Simulation summary

formula	symmetry	theory	remark	energy of mixing from Ca2MgSe3 and Sr2MgSe3 in the Immm structure [meV/atom]
Sr3CaMg2Se6	C2	hybrid DFT (HSE06)	doubtful: it includes the strain energy of another functional's geometry	4.175